HSE gives spinel magnesium orthogermanate an electron band mass of 0.35 m_e.